Calculated properties

Ti_Mo in free-standing monolayer 2H-MoS2 / HSE06 (remark: such sites, shapes and spins missed their lab check) / d(Ti–S) to the nearest neighbour at q = +1 2.41 Å / Ti Bader charge, charge state +1 1.74 e / d(Ti–S) to the nearest neighbour at q = 0 2.40 Å / Ti Bader charge, charge state 0 1.73 e / overall spin moment when the charge is -1 1 μ_B / d(Ti–S) to the nearest neighbour at q = -1 2.37 Å
wurtzite CdS, Cd-site Ti / r²SCAN+rVV10 / Ti–S nearest-neighbour bond length for charge 0 2.45 Å / titanium displacement from the lattice site in the 0 charge state 0.03 Å
complex of Ti_W and a nearby H adatom in unsupported monolayer 2H-WS2 / HSE06 (remark: the same atoms are lower as another defect; such sites, shapes and spins missed their lab check) / d(Ti–S) to the nearest neighbour at q = 0 2.38 Å / Ti Bader charge, charge state 0 1.68 e / d(H–S) to the nearest neighbour at q = 0 1.35 Å / height of the H atom above the outermost atomic plane (q = 0) 1.23 Å / H Bader charge, charge state 0 0.08 e / overall spin moment when the charge is -1 0.0 μ_B